First-principles data

formula  system  functional  remark  vacuum level difference between the polar faces (positive minus negative) [eV]
free-standing (011) slab of polar orthorhombic (Pca21) HfO$_{2}$ with 8 cation layers  polar axis c, with 1 × (O replaced by 2 Cl) on each face per 37 Å² cell  r2SCAN+rVV10  not checked against measurements; it may have no barrier to the lower form; only metastable  -1.38
free-standing (100) slab of polar orthorhombic (Pca21) Hf$_{0.5}$Zr$_{0.5}$O$_{2}$ with 2 cation layers  polar axis c, Hf and Zr in alternate planes, with 2 H2O taken up on each face per 26 Å² cell  HSE06 on r2SCAN+rVV10 geometries  not checked against measurements; sensitive to the arrangement of H  -0.16
a free-standing (101) film of 8 cation layers cut from polar orthorhombic (Pca21) ZrO2  polar axis c, in-plane lattice relaxed, with areas as cut, with 1 × (OH⁻ added on the positive face and H⁺ added on the negative face) per 37 Å² cell  HSE06 on r2SCAN+rVV10 geometries  not checked against measurements; sensitive to the arrangement of H  -0.04